Computed values

At the r2SCAN+D3(BJ) level, Hf₂PtS₂Se₄ (Cm) shows a ΔEf of -1.22 eV per atom.
At the MACE-MPA-0 (machine-learned potential) level, Zr₅Se₇O (R3m) shows a ΔEf of -1.55 eV per atom.
According to r2SCAN, NiBi₂O₆ (P4₂/mnm) (remark: doubtful) has a ΔEf of -0.97 eV per atom.
According to r2SCAN, SrPb₂O₂Cl₂ (C2/m) (remark: doubtful: it includes the strain energy of another functional's geometry) has a ΔEf of -1.92 eV per atom.
At the SG4 level, HfTaC₂ (P4/nmm) (remark: doubtful: it includes the strain energy of another functional's geometry) shows a ΔEf of -0.86 eV per atom.
At the r2SCAN+D3(BJ) level, CdSbO₂F (P2₁/m) shows a ΔEf of -1.73 eV per atom.
At the mBEEF level, Sr₂MoW₃S₁₂ (C2) (remark: doubtful: it includes the strain energy of another functional's geometry) shows a ΔEf of -0.85 eV per atom.
According to PET-OMat-S (machine-learned potential), ScAgZn₂ (F-43m) has a ΔEf of -0.27 eV per atom.
At the PET-OMAD-S (machine-learned potential) level, CaMgAgGa (F-43m) shows a ΔEf of -0.30 eV per atom.
According to MACE-MPA-0 (machine-learned potential), Ca₂Mg₃Zn (P6₃/mmc) has a ΔEf of -0.15 eV per atom.
At the HSE06 level, strontium zinc oxide (P3₁21) shows a ΔEf of -2.14 eV per atom.
At the PET-OMAD-S (machine-learned potential) level, V₃S₂ (I4/mmm) (remark: doubtful: it includes the strain energy of another functional's geometry) shows a ΔEf of -0.85 eV per atom.